Simulation summary

According to transition-state theory on optB88-vdW//r2SCAN+rVV10, Mo(CO)6 adsorbed on a full inhibitor layer of hexafluoroacetylacetone (enol) (bound by Hhfac → C5HO2F6* + ½ H2; 2.6 per nm²), less one molecule per cell, on bare Mo(110) slab (in-plane cell area 1.54 nm²) (remark: not checked against measurements; with estimated vibrations) has a Arrhenius activation energy of molecular desorption (250 °C) of 1.05 eV, a log10 of the rate constant of molecular desorption in s⁻¹ (150 °C) of 6.5, a log10 of the rate constant of molecular desorption in s⁻¹ (250 °C) of 9.0 and a log10 of the rate constant of molecular desorption in s⁻¹ (350 °C) of 10.6.
At the PBEsol ΔSCF on r2SCAN geometries level, the N vacancy adjacent to substitutional B on the Ga site (V_N–B_Ga) in wurtzite GaN (space group P63mc) (charge +3, atom: B with 3 N at 1.52 to 1.53 Å, part of the defect) (remark: such values missed their lab check, which had only other elements) shows a core-level B 1s binding-energy shift (relative to B on Ga's site at charge 0) of 0.83 eV.
According to ωB97M-V//r2SCAN+rVV10, tBuNH2 adsorbed on amorphous SiO2 with 4.1 OH per nm² (coverage 0.69 × 10¹⁴ cm⁻², molecular state) (remark: the same calculation in r2SCAN+rVV10 missed its lab check; one small patch, and a learned potential made the glass; the surface is metastable, as it has a lower form; at best metastable, as a reacted form is lower in r2SCAN+rVV10) has an adsorption energy (negative if bound) of -1.15 eV.
At the optB88-vdW on rev-vdW-DF2 geometries level, an ordered monolayer of the sulfonic acid C4H10O3S (R-SO3H → RSO3* + H*, R = butyl, H* on a surface anion) on bare anatase TiO2(101) (2.58 molecules per nm², 1 per cell) (remark: not checked against measurements) shows a reaction energy per molecule (from the uncoated surface and the gas, negative if favourable) of -2.34 eV.
At the r2SCAN+rVV10 level, the band of the bend of GeH bonded to Cl and two Si (the lower in wavenumber of 2 such; one mode per cell) at the reacting site before the step Cl* + H* → HCl(g) (with one atom from each of two neighbouring top atoms that aren't dimerised (GeH-Cl and GeH-H); each site atom also has an outer H) on (001) face of silicon (2×1 structure, rest of the surface covered with H) (2.4 nm² per periodic cell) shows a harmonic wavenumber of 598 cm-1 and a harmonic wavenumber with D in place of H of 427 cm-1.
At the vdW-DF2 level, TaF5 adsorbed on the clean Ir(111) surface (coverage 0.98 × 10¹⁴ cm⁻², molecular state) (remark: the same calculation in r2SCAN+rVV10 missed its lab check; counts from the monomer, though the vapour can be largely dimers) shows an adsorption energy (negative if bound) of -0.35 eV.
According to r2SCAN+rVV10, HfO2, o-phase, Pbca, antipolar (polar-phase (011) in-plane lattice, ε_∥ = -1%, this phase in its lowest-energy epitaxial orientation) has a mean Bader charge of Hf of 2.73 e and a mean Bader charge of O of -1.36 e.
At the transition-state theory on rev-vdW-DF2//r2SCAN+rVV10 level, the reaction HfI4 → HfI4* (between the inhibitors) at a full inhibitor layer of 3-hexyne (bound by hexyne → C6H9* + ½ H2; 3.2 per nm²), less one molecule per cell, on bare Ru(0001) (1.57 nm² cell, gas at 10 Pa) (remark: not checked against measurements; from a constrained structure, not a true saddle; the inhibitors move aside, over an unknown barrier; the top may be a constrained point on the way into the layer; with estimated vibrations) shows a log10 of the net rate per site in s⁻¹, ignoring competing reactions (150 °C) of -2.2, a log10 of the net rate per site in s⁻¹, ignoring competing reactions (250 °C) of -1.9 and a log10 of the net rate per site in s⁻¹, ignoring competing reactions (350 °C) of -1.7.
At the HSE06 level, a Zn interstitial (Zn_i) in CuAu-type In0.5Ga0.5As (alloy with ordered site occupancies, in the most stable geometry found along its diffusion pathway) (remark: a rival form or path lies close; not checked against measurements) shows a lowest principal value of the elastic dipole (positive if it expands the crystal) (charge +2, Fermi level at the valence band top) of 5.0 eV, a middle principal value of the elastic dipole (positive if it expands the crystal) (charge +2, Fermi level at the valence band top) of 9.4 eV and a highest principal value of the elastic dipole (positive if it expands the crystal) (charge +2, Fermi level at the valence band top) of 9.4 eV.
At the optB86b-vdW on r2SCAN geometries level, Ag migration by the vacancy mechanism in TaSi2 (space group P6222) (on Si's site, paired with a vacancy of Si) (remark: not checked against measurements; activation energies built on it missed their lab check) shows a migration barrier (along [001]) of 0.82 eV, a upper bound on the migration barrier (in all three dimensions) of 1.03 eV and a top of the highest hop in which the guest moves (above the lowest guest-vacancy pair) of 0.66 eV.
At the RPBE//r2SCAN+rVV10 level, HfCl4 adsorbed on bare TiC(100) surface (in-plane cell area 1.21 nm²) (remark: not checked against measurements) shows a molecular adsorption energy (negative if bound) of -0.77 eV.
According to rev-vdW-DF2, star-C4 adsorbed on Si-terminated PtSi(011) (axes b < a < c) (star-C4: three bare carbon atoms around a fourth) (remark: the surface itself rearranges) has a shortest bond from adsorbate C to surface Si of 1.83 Å, a shortest bond from adsorbate C to surface Pt of 2.11 Å and a longest C-C bond length within the adsorbate of 1.51 Å.
At the r2SCAN-D4//ωB97X-D3(BJ) level, gaseous PHF (name: fluorohydridophosphorus) (remark: not checked against measurements) shows a vertical ionization energy of 9.72 eV, an adiabatic ionization energy of 9.61 eV, a vertical electron affinity of 0.78 eV, an adiabatic electron affinity of 0.90 eV and an anion vertical detachment energy of 1.00 eV.
At the scalar-relativistic MP2 level, a single gas-phase pair of neutral Cr and Mn atoms (zero of energy at infinitely separated atoms, lowest electronic state obtained) (remark: not checked against measurements) shows an interaction energy (0.6 Å apart) of 529.3 eV, an interaction energy (0.7 Å apart) of 276.6 eV, an interaction energy (0.8 Å apart) of 151.1 eV, an interaction energy (0.9 Å apart) of 83.27 eV, an interaction energy (1.8 Å apart) of 2.383 eV and an interaction energy (2 Å apart) of 1.100 eV.
At the PBE0-D4//rev-vdW-DF2 level, solid Hf(C13H21)(Me)3 (C13H21 has SMILES CC(C)(C)c1cc[c-](C(C)(C)C)c1) (P21/c molecular crystal with 4 formula units in the primitive unit cell) (remark: the same calculation in rev-vdW-DF2 missed its lab check on differences between like compounds) shows a static sublimation energy (no vibrations) of 80.7 kJ/mol, a sublimation enthalpy at 298 K (estimated as the static energy minus 2RT) of 75.7 kJ/mol and a D4 dispersion part of the static sublimation energy of 96.5 kJ/mol.
At the a collision-limit estimate on ωB97M-V//PBE0-D3(BJ) level, the gas-phase reaction Hf(NH2)2(NMe2)2 → Hf(NH2)(NMe2)2 + NH2 (remark: not checked against measurements) shows a log10 of an upper bound on the high-pressure rate constant in s⁻¹ (200 °C) of -31.2, a log10 of an upper bound on the high-pressure rate constant in s⁻¹ (300 °C) of -22.6 and a log10 of an upper bound on the high-pressure rate constant in s⁻¹ (400 °C) of -16.7.
According to HSE06 on r2SCAN geometries, a Zn atom (bonded to 4 O; 3.76 Å from the defect) at an O vacancy holding two H (charge +2; as one H on metal and a hydroxyl; the missing O was bonded to 3 In and 1 Ga; nearest metals In at 2.1 Å, In at 2.2 Å, Ga at 2.3 Å, In at 2.4 Å and Ga at 3.4 Å) in amorphous InGaZnO4 (remark: such values missed their lab check; a learned potential made the glass) has a quadrupole coupling C_Q of ⁶⁷Zn of 23.2 MHz.
At the RPBE ΔSCF on r2SCAN+rVV10 geometries level, a surface Ti atom (bonded to 7 Si, and to N of the adsorbate; 0.2 Å above the adsorbate-free surface's top heavy atom; one of 2 alike) beside reacted Sn(NMe2)4 (split into C2H6NSn (on Si and Ti), 2 × C2H6N (on Ti) and C2H6N (on Si)) on bare C54-phase TiSi2(001) (surface coverage 0.64 nm⁻²) (remark: its lab check passed, but had no case like this; the thin slab distorts; the surface is metastable, as it has a lower form; its calibration, in a metal, may not carry over; other products may be lower) shows a core-level Ti 2p3/2 binding energy (from the Fermi level, calibrated to one measured line) of 454.14 eV.
According to transition-state theory on rev-vdW-DF2//r2SCAN+rVV10 (no better than guessing on published processes), the initial uptake of Hf(NO3)4 after the inhibitor bis(dimethylamino)dimethylsilane (100 Pa; a full layer wherever it stays) on bare W(110) versus amorphous Si3N4 with 4.3 NH2 and 4.3 NH per nm² (precursor at 10 Pa) (remark: this method missed its lab check on sticking probabilities; first steps on ideal surfaces, not a film's selectivity; one patch of a glass that a learned potential made; the limits are for a further step that takes 1 s or no time; the slab has a lower form; this approach missed its lab check on selectivity; uptake on Si3N4 may be too high; uptake on W(110) may be too high) has a lower limit of log10 of the uptake rate on W(110) over that on Si3N4 (150 °C) of 0.0 and a upper limit of log10 of the uptake rate on W(110) over that on Si3N4 (150 °C) of 1.6.
According to r2SCAN on HSE06 geometries, P on Si's site next to a vacancy of C in 4H-SiC (space group P63mc) (4H polytype, charge 0, spin 1/2, on the quasi-cubic site of C and the quasi-cubic site of Si, about Cs symmetry, nucleus: Si with 3 C at 1.89 Å, with the most spin) has a net spin on the atom (in its Voronoi cell) of 0.397 electrons.
According to RPBE, Cu self-diffusion along the Σ27 (115)[1-10] symmetric tilt grain boundary in fcc Cu (remark: the same calculation in r2SCAN missed its lab check; may depend on the cell's width) has an activation energy in the easiest direction minus the bulk's of -0.64 eV.
At the PBE0-D3(BJ)//ωB97X-D3(BJ) level, the gas-phase dissociation GaMe(vinyl) → GaMe + C2H3 (remark: not checked against measurements) shows a bond dissociation energy at 0 K of 1.78 eV.
According to r2SCAN + SOC + Boltzmann transport with a constant mean free path, Pt5MgP (space group P4/mmm) (r2SCAN-relaxed structure) (remark: the same calculation in r2SCAN missed its lab check) has an ordinary weak-field Hall coefficient at 295 K (negative if electron-like) (field along a) of 6.06 ×10⁻¹⁰ m³/C, an ordinary weak-field Hall coefficient at 295 K (negative if electron-like) (field along c) of 1.85 ×10⁻¹⁰ m³/C and an ordinary weak-field Hall coefficient at 295 K (negative if electron-like) (averaged over directions) of 4.65 ×10⁻¹⁰ m³/C.
At the B2GP-PLYP-D3(BJ)//ωB97X-D3(BJ) level, the gas-phase dissociative electron attachment e⁻ + GaMe3(NH3) → GaMe3⁻ + NH3 (remark: not checked against measurements) shows a thermochemical threshold energy at 0 K of 0.87 eV.